First-principles data

formula, space group, theory, modulus of rigidity (G) [GPa], modulus of elasticity [GPa]
Ca2Au3In5, Cmc21, r2SCAN+rVV10, 23, 63